Relaxed structures from a DFT study of interstitial Ni at the perfect screw dislocation in GaP (F-43m)

They can include metastable forms and reference structures, such as a clean host or a free molecule. Learned potentials proposed many of the starting structures, and made any amorphous part.

The defect in the dipole's cell (Ga288NiP288, charge +1, net moment 0.8 μB), relaxed in r2SCAN:
577
Lattice="20.4179 -18.8984 1.9269 19.8643 18.8984 -1.9277 0 0 15.4207" pbc="T T T"
Ga 28.945 9.851 -0.942
P 13.307 8.985 -0.713
P 26.7 9.124 -0.733
Ga 13.303 6.626 -0.641
Ga 15.531 9.787 -0.573
Ga 24.448 13.038 -0.578
P 17.795 5.89 -0.478
P 24.484 5.953 -0.537
Ga 20.016 6.699 -0.463
P 20.006 9.06 -0.509
Ga 22.231 9.868 -0.548
P 15.529 12.148 -0.542
P 22.222 12.23 -0.491
Ga 17.749 12.958 -0.458
Ga 17.824 3.533 -0.331
P 17.727 15.317 -0.316
Ga 19.939 16.138 -0.289
Ga 15.791 0.369 -0.029
Ga 22.372 0.426 -0.007
Ga 39.164 0.387 0.015
Ga 28.779 0.585 -0.022
P 19.866 18.492 -0.029
P 13.641 -0.482 0.052
Ga 5.562 0.46 0.097
P 24.696 -3.518 0.387
Ga 13.577 -2.838 0.374
P 5.473 2.807 0.373
Ga 34.59 3.473 0.401
Ga 26.92 -2.721 0.474
P 32.363 2.637 0.549
Ga 7.698 3.555 0.612
Ga 11.35 -6.046 0.743
P 11.394 -3.728 0.664
P 7.699 5.926 0.716
P 29.22 -6.687 0.816
Ga 30.088 6.705 0.857
P 30.086 9.065 0.937
Ga 9.93 6.67 1.034
P 9.936 9.036 0.954
P 9.088 -6.689 1.07
Ga 31.452 -5.944 1.127
P 31.452 -3.568 1.165
Ga 27.846 3.726 1.219
P 27.829 6.044 1.151
Ga 12.174 9.787 1.169
Ga 25.586 9.893 1.239
P 12.236 2.681 1.3
P 14.437 5.858 1.329
P 25.588 12.258 1.307
Ga 6.766 -2.66 1.449
Ga 16.661 6.659 1.426
Ga 23.361 6.734 1.397
P 16.654 9.02 1.372
P 23.357 9.095 1.365
Ga 18.877 9.826 1.419
Ga 14.397 12.935 1.37
P 4.553 -3.496 1.516
Ga 33.678 -2.811 1.502
P 10.302 -0.549 1.506
P 25.661 2.821 1.536
Ga 14.451 3.496 1.476
P 21.14 5.923 1.473
P 18.867 12.187 1.465
Ga 21.088 12.996 1.46
P 18.951 2.744 1.631
Ga 21.163 3.563 1.618
P 21.056 15.354 1.612
P 33.556 -0.461 1.802
Ga 2.193 0.421 1.926
Ga 12.44 0.356 1.852
Ga 19.032 0.391 1.917
Ga 35.79 0.357 1.908
Ga 25.72 0.464 1.912
P 16.828 -0.43 1.96
P 23.51 -0.362 1.975
P 6.685 -0.321 2.005
P 19.224 -16.156 2.2
Ga 21.438 -15.337 2.217
P 21.358 -3.535 2.219
Ga 16.889 -2.788 2.199
P 14.676 -3.599 2.32
Ga 23.58 -2.721 2.273
P 35.727 2.704 2.284
Ga 4.358 3.585 2.312
P 21.413 -12.977 2.353
Ga 16.938 -12.246 2.393
Ga 23.635 -12.175 2.428
P 16.933 -9.881 2.447
Ga 19.158 -9.073 2.402
P 19.153 -6.709 2.357
Ga 14.685 -5.958 2.447
Ga 21.376 -5.899 2.366
P 14.71 -13.054 2.484
P 23.632 -9.812 2.458
P 25.857 -6.649 2.517
P 28.102 -3.505 2.522
Ga 10.196 -2.797 2.502
Ga 29.078 0.678 2.458
Ga 25.856 -9.01 2.589
P 8.823 2.887 2.627
Ga 31.249 3.525 2.608
Ga 12.462 -9.098 2.651
P 12.463 -6.744 2.667
Ga 28.092 -5.877 2.688
P 31.23 5.888 2.714
Ga 8.742 0.566 2.898
Ga 28.95 9.859 2.916
P 11.077 5.871 3.026
P 32.592 -6.753 3.077
Ga 7.963 -5.856 3.058
Ga 30.337 -2.858 3.093
P 28.994 2.923 3.077
Ga 11.075 3.499 3.126
Ga 26.711 6.743 3.141
P 13.296 9.018 3.143
P 26.711 9.104 3.137
P 7.986 -3.48 3.219
Ga 13.304 6.651 3.215
P 24.485 5.954 3.317
P 20.003 9.053 3.345
Ga 15.526 9.801 3.282
Ga 22.227 9.861 3.307
P 15.517 12.163 3.311
Ga 24.445 13.03 3.273
P 34.802 -3.603 3.424
Ga 24.505 3.596 3.446
P 17.787 5.879 3.375
Ga 20.009 6.692 3.39
P 22.221 12.222 3.362
Ga 17.74 12.966 3.398
Ga 37.016 -2.791 3.549
Ga 3.405 -2.722 3.501
P 15.589 2.703 3.461
Ga 17.81 3.518 3.523
P 17.711 15.327 3.539
P 22.293 2.779 3.56
Ga 19.926 16.143 3.57
P 30.483 -0.594 3.729
P 3.263 -0.376 3.834
P 36.948 -0.434 3.798
Ga 15.63 0.358 3.828
Ga 22.356 0.424 3.841
Ga 39.156 0.386 3.847
P 19.842 18.498 3.836
P 13.384 -0.456 3.924
P 20.163 -0.403 3.859
P 27.043 -0.313 3.935
Ga 5.444 0.428 3.917
Ga 32.594 0.355 3.878
P 22.561 -16.122 4.123
P 18.014 -3.577 4.138
Ga 20.227 -2.76 4.115
Ga 18.085 -15.379 4.155
Ga 13.525 -2.807 4.227
P 5.485 2.799 4.229
P 18.064 -13.016 4.301
Ga 20.288 -12.206 4.288
P 20.282 -9.841 4.332
P 22.506 -6.668 4.316
Ga 18.033 -5.937 4.278
P 24.731 -3.492 4.252
Ga 34.59 3.491 4.277
P 24.757 -12.954 4.361
Ga 15.817 -9.103 4.391
Ga 22.509 -9.035 4.371
P 15.813 -6.743 4.359
Ga 24.735 -5.862 4.408
Ga 26.967 -2.677 4.359
P 32.371 2.675 4.442
Ga 13.6 -12.256 4.456
Ga 26.982 -12.168 4.533
P 13.595 -9.901 4.529
P 26.983 -9.809 4.539
P 11.278 -3.505 4.5
Ga 7.688 3.673 4.509
Ga 11.3 -5.9 4.592
P 7.682 6.004 4.585
P 29.224 -6.697 4.675
Ga 30.075 6.669 4.71
Ga 29.219 -9.059 4.757
P 9.938 9.049 4.811
P 30.077 9.036 4.787
P 9.08 -6.671 4.931
Ga 9.935 6.685 4.888
Ga 31.478 -6.012 4.993
P 31.49 -3.683 5.039
P 27.845 5.903 5.019
Ga 12.173 9.799 5.048
Ga 27.845 3.52 5.132
Ga 25.577 9.892 5.088
Ni 29.02 -0.053 5.172
P 12.224 2.631 5.183
P 14.43 5.84 5.179
P 16.652 9.016 5.221
P 23.353 9.087 5.219
P 25.573 12.25 5.163
Ga 14.398 12.935 5.238
Ga 6.784 -2.696 5.277
Ga 14.443 3.47 5.338
P 21.136 5.92 5.325
Ga 16.655 6.651 5.279
Ga 23.357 6.726 5.252
Ga 18.877 9.825 5.271
P 18.87 12.188 5.313
Ga 21.093 13 5.311
P 4.559 -3.51 5.364
Ga 33.685 -2.832 5.363
P 25.612 2.795 5.383
Ga 8.714 0.523 5.517
P 18.948 2.742 5.479
Ga 21.161 3.562 5.465
P 21.066 15.361 5.458
P 33.723 -0.479 5.721
Ga 19.019 0.386 5.733
Ga 25.685 0.449 5.714
P 6.576 -0.371 5.792
P 16.823 -0.44 5.752
P 23.477 -0.375 5.793
Ga 2.186 0.422 5.809
Ga 35.892 0.355 5.786
Ga 12.35 0.319 5.92
P 19.219 -16.158 6.05
Ga 16.878 -2.795 6.037
Ga 21.434 -15.344 6.066
P 14.667 -3.611 6.143
P 21.349 -3.541 6.076
Ga 23.567 -2.728 6.119
P 35.747 2.702 6.14
P 21.414 -12.983 6.206
P 19.151 -6.71 6.216
Ga 21.373 -5.903 6.222
Ga 4.354 3.585 6.151
Ga 16.939 -12.241 6.253
Ga 23.636 -12.178 6.282
P 16.933 -9.878 6.308
P 23.629 -9.816 6.313
Ga 19.158 -9.073 6.26
Ga 14.679 -5.971 6.287
P 14.714 -13.043 6.352
Ga 25.858 -9.029 6.44
P 25.853 -6.667 6.372
P 28.096 -3.536 6.389
P 8.819 2.762 6.416
Ga 12.452 -9.113 6.473
P 12.45 -6.753 6.463
Ga 28.086 -5.894 6.547
Ga 31.167 3.483 6.501
Ga 10.195 -2.892 6.569
P 31.199 5.859 6.578
P 30.373 -0.542 6.81
Ga 28.943 9.838 6.766
Ga 7.942 -5.872 6.925
Ga 30.334 -2.868 6.894
P 10.289 -0.568 6.913
P 11.064 5.865 6.876
P 32.587 -6.739 6.977
P 28.954 2.698 7.039
Ga 11.037 3.499 6.955
Ga 26.704 6.737 6.957
P 13.306 8.987 6.99
P 26.704 9.093 6.972
P 7.946 -3.509 7.104
Ga 13.303 6.627 7.066
Ga 15.53 9.788 7.136
Ga 24.447 13.039 7.13
P 17.794 5.888 7.229
P 24.482 5.941 7.167
Ga 20.014 6.698 7.245
P 20.005 9.059 7.199
Ga 22.229 9.867 7.16
P 15.529 12.149 7.164
P 22.222 12.229 7.217
P 34.794 -3.605 7.3
Ga 3.417 -2.713 7.348
P 15.614 2.708 7.32
Ga 24.494 3.581 7.317
Ga 17.749 12.958 7.251
Ga 37.008 -2.794 7.416
P 22.278 2.775 7.413
Ga 17.822 3.531 7.375
P 17.726 15.317 7.388
Ga 19.938 16.138 7.419
Ga 32.455 0.342 7.595
P 3.344 -0.364 7.691
P 20.117 -0.403 7.705
P 26.695 -0.387 7.727
P 36.95 -0.44 7.703
Ga 15.789 0.365 7.675
Ga 22.321 0.419 7.672
Ga 39.147 0.386 7.727
P 19.867 18.493 7.676
P 13.639 -0.485 7.759
Ga 5.562 0.46 7.806
P 22.555 -16.12 7.98
Ga 18.094 -15.374 8.012
P 17.992 -3.575 7.99
Ga 20.206 -2.76 7.965
Ga 20.291 -12.208 8.142
Ga 18.018 -5.937 8.132
P 24.695 -3.523 8.106
Ga 13.574 -2.842 8.083
P 5.473 2.807 8.082
Ga 34.587 3.48 8.118
P 18.07 -13.015 8.156
P 24.758 -12.952 8.219
P 20.282 -9.847 8.186
Ga 15.801 -9.104 8.248
Ga 22.506 -9.043 8.227
P 15.795 -6.741 8.216
P 22.497 -6.682 8.172
Ga 26.917 -2.716 8.201
Ga 28.821 0.49 8.162
Ga 13.572 -12.258 8.316
Ga 24.722 -5.883 8.262
P 32.364 2.657 8.285
Ga 7.698 3.554 8.323
Ga 26.979 -12.15 8.418
P 13.568 -9.888 8.385
P 26.984 -9.794 8.408
P 11.392 -3.733 8.374
P 7.699 5.925 8.427
P 29.225 -6.685 8.536
Ga 11.347 -6.052 8.452
Ga 29.226 -9.053 8.62
Ga 30.076 6.686 8.567
P 30.079 9.05 8.647
Ga 9.931 6.666 8.745
P 9.939 9.031 8.666
P 9.086 -6.699 8.779
Ga 31.447 -5.917 8.866
P 31.43 -3.532 8.946
Ga 27.822 3.665 8.936
P 27.823 5.999 8.865
Ga 12.179 9.775 8.878
Ga 25.586 9.888 8.937
P 12.238 2.678 9.01
P 14.438 5.855 9.036
P 25.588 12.255 9.011
Ga 16.662 6.656 9.135
Ga 23.36 6.729 9.102
P 16.655 9.017 9.079
P 23.357 9.091 9.071
Ga 18.878 9.824 9.128
Ga 14.405 12.93 9.08
P 4.553 -3.495 9.225
Ga 33.665 -2.81 9.228
Ga 6.766 -2.66 9.158
P 10.304 -0.551 9.217
P 25.621 2.791 9.242
Ga 14.453 3.493 9.185
P 21.138 5.92 9.18
P 18.869 12.185 9.172
Ga 21.089 12.995 9.168
P 18.945 2.742 9.339
Ga 21.156 3.56 9.324
P 21.058 15.354 9.319
P 33.537 -0.456 9.545
Ga 2.194 0.422 9.632
Ga 12.443 0.354 9.562
Ga 19.018 0.388 9.622
Ga 25.558 0.421 9.585
Ga 35.777 0.361 9.636
P 16.818 -0.434 9.668
P 23.385 -0.384 9.653
P 6.686 -0.322 9.714
P 19.221 -16.157 9.909
Ga 21.436 -15.337 9.926
P 21.329 -3.55 9.926
Ga 16.883 -2.792 9.908
P 14.671 -3.604 10.03
Ga 23.54 -2.733 9.97
P 35.73 2.709 9.997
Ga 4.358 3.586 10.021
P 21.413 -12.977 10.063
Ga 16.935 -12.247 10.104
Ga 23.636 -12.174 10.138
Ga 19.154 -9.078 10.112
P 19.143 -6.716 10.067
Ga 21.363 -5.91 10.074
P 14.708 -13.051 10.197
P 16.929 -9.884 10.158
P 23.634 -9.81 10.169
P 25.863 -6.642 10.231
Ga 14.68 -5.963 10.157
P 28.122 -3.483 10.249
Ga 10.197 -2.799 10.211
Ga 25.86 -9.005 10.3
P 8.824 2.885 10.336
Ga 31.222 3.518 10.334
Ga 12.455 -9.107 10.361
P 12.458 -6.751 10.377
Ga 28.103 -5.864 10.404
P 31.219 5.883 10.431
Ga 8.743 0.564 10.608
Ga 28.949 9.861 10.623
Ga 28.824 0.616 10.702
P 11.078 5.867 10.737
P 32.604 -6.768 10.785
Ga 7.962 -5.859 10.765
P 28.96 2.934 10.844
Ga 11.076 3.496 10.836
Ga 26.7 6.756 10.835
P 13.303 9.005 10.85
P 26.707 9.113 10.839
P 7.986 -3.482 10.928
Ga 30.343 -2.807 10.928
Ga 13.308 6.641 10.924
P 24.48 5.954 11.024
Ga 15.53 9.795 10.991
Ga 22.228 9.86 11.015
P 15.525 12.156 11.02
Ga 24.445 13.03 10.978
P 34.817 -3.608 11.131
P 17.789 5.878 11.087
Ga 20.011 6.69 11.101
P 20.004 9.051 11.055
P 22.221 12.221 11.07
Ga 17.747 12.963 11.107
Ga 3.406 -2.722 11.208
P 15.591 2.703 11.174
Ga 17.812 3.516 11.236
Ga 24.491 3.595 11.153
P 17.722 15.324 11.247
Ga 37.028 -2.792 11.258
P 22.28 2.78 11.27
Ga 19.934 16.143 11.279
P 3.265 -0.376 11.541
P 36.967 -0.434 11.503
P 26.79 -0.325 11.511
Ga 15.636 0.358 11.543
P 19.852 18.498 11.544
P 13.388 -0.456 11.637
P 20.133 -0.407 11.573
Ga 5.445 0.428 11.626
Ga 22.312 0.426 11.552
Ga 32.593 0.363 11.601
Ga 39.17 0.388 11.554
P 22.562 -16.122 11.832
P 18.004 -3.581 11.849
Ga 20.214 -2.763 11.826
Ga 18.088 -15.378 11.867
Ga 13.526 -2.806 11.939
P 30.454 -0.554 11.933
P 5.484 2.799 11.939
P 18.065 -13.016 12.011
Ga 20.288 -12.206 11.998
P 20.28 -9.844 12.041
P 22.497 -6.674 12.025
Ga 18.027 -5.94 11.989
P 24.692 -3.501 11.953
Ga 26.906 -2.672 12.029
Ga 34.601 3.502 11.984
P 24.757 -12.954 12.071
Ga 15.813 -9.105 12.102
Ga 22.506 -9.038 12.081
P 15.808 -6.746 12.07
Ga 24.723 -5.867 12.115
Ga 13.591 -12.26 12.169
Ga 26.982 -12.169 12.243
P 13.59 -9.904 12.24
P 26.983 -9.811 12.249
P 11.279 -3.505 12.21
P 32.384 2.687 12.152
Ga 7.688 3.671 12.218
Ga 11.3 -5.9 12.301
P 7.682 6.001 12.295
P 29.229 -6.704 12.385
Ga 30.074 6.69 12.419
Ga 29.22 -9.066 12.468
P 9.94 9.043 12.521
P 30.079 9.053 12.498
P 9.079 -6.669 12.64
Ga 9.935 6.68 12.598
Ga 31.49 -6.057 12.703
P 27.828 5.979 12.733
P 31.536 -3.734 12.766
Ga 27.812 3.627 12.819
Ga 12.181 9.775 12.757
Ga 25.575 9.9 12.794
P 12.225 2.631 12.895
P 14.432 5.839 12.892
P 16.654 9.015 12.933
P 23.353 9.089 12.929
P 25.572 12.256 12.871
Ga 14.408 12.924 12.946
Ga 6.784 -2.696 12.987
P 21.138 5.921 13.038
Ga 16.657 6.65 12.991
Ga 23.358 6.727 12.962
Ga 18.879 9.824 12.982
P 18.872 12.187 13.025
Ga 21.095 12.999 13.021
P 4.559 -3.51 13.072
Ga 33.719 -2.844 13.075
P 25.609 2.818 13.092
Ga 14.445 3.47 13.051
Ga 8.715 0.523 13.227
P 18.952 2.743 13.196
Ga 21.165 3.562 13.182
P 21.068 15.36 13.17
P 33.78 -0.486 13.402
Ga 25.645 0.469 13.388
P 6.575 -0.371 13.502
P 16.83 -0.437 13.473
P 23.453 -0.367 13.495
Ga 2.193 0.422 13.518
Ga 19.028 0.388 13.463
Ga 35.933 0.364 13.491
Ga 12.352 0.32 13.631
P 19.225 -16.157 13.759
Ga 21.438 -15.342 13.777
P 21.342 -3.54 13.786
Ga 16.881 -2.792 13.753
Ga 23.554 -2.719 13.828
P 35.758 2.706 13.845
P 21.415 -12.981 13.916
P 19.149 -6.709 13.926
Ga 21.371 -5.902 13.932
P 14.669 -3.607 13.856
Ga 4.356 3.585 13.862
Ga 16.942 -12.237 13.962
Ga 23.638 -12.176 13.993
P 16.935 -9.875 14.018
P 23.63 -9.815 14.022
Ga 19.159 -9.071 13.97
Ga 14.682 -5.966 13.999
P 14.717 -13.035 14.062
Ga 25.858 -9.028 14.149
P 25.851 -6.665 14.078
P 28.083 -3.524 14.066
P 8.819 2.762 14.126
Ga 12.455 -9.105 14.183
P 12.453 -6.745 14.174
Ga 28.084 -5.891 14.245
P 30.436 -0.574 14.216
Ga 31.195 3.517 14.191
Ga 10.196 -2.89 14.279
P 31.208 5.885 14.285
Ga 7.943 -5.869 14.634
Ga 30.332 -2.907 14.566
P 10.29 -0.566 14.622
P 11.064 5.865 14.587
P 32.604 -6.771 14.68
P 28.949 2.838 14.697
Ga 11.037 3.499 14.665
Ga 26.692 6.779 14.675
P 7.947 -3.506 14.814
P 34.817 -3.616 15.01
P 15.615 2.71 15.034
Ga 24.504 3.592 15.03
Ga 37.026 -2.796 15.125
Ga 3.419 -2.715 15.059
P 22.293 2.78 15.133
Ga 32.501 0.32 15.244
P 3.345 -0.365 15.404
P 20.155 -0.395 15.435
P 26.681 -0.39 15.379
P 36.973 -0.442 15.407
P 22.557 -16.12 15.691
Ga 18.103 -15.369 15.722
P 18.002 -3.568 15.704
Ga 20.219 -2.753 15.684
Ga 18.025 -5.931 15.845
P 18.073 -13.011 15.865
P 24.759 -12.952 15.929
Ga 20.294 -12.205 15.852
P 20.284 -9.844 15.896
Ga 22.507 -9.04 15.936
P 15.801 -6.733 15.927
P 22.498 -6.679 15.88
Ga 13.581 -12.243 16.025
Ga 15.807 -9.097 15.958
Ga 24.722 -5.88 15.968
Ga 26.978 -12.151 16.128
P 13.574 -9.876 16.095
P 26.982 -9.795 16.117
Ga 29.224 -9.055 16.326
